Computed values

With r2SCAN, we obtain for Mg2Pt4Si3 (Cmce) an interband imaginary permittivity ε″ at 3 eV of 12 and an interband imaginary permittivity ε″ at 5 eV of 6.5.